{"formula": "a single Ti adatom on Pd(100)", "xc": "GGA-PBEsol", "minimum adatom–Pd distance at the TS of the lowest-barrier hop [Å]": 2.15, "h_TS of the easiest hop (zero at the clean surface's outermost atom) [Å]": 1.43, "Bader partial charge at the lowest-barrier hop's transition state [e]": 1.21, "adatom spin moment magnitude (Hirshfeld) at the lowest-barrier hopping saddle point [Bohr magnetons]": 0.00}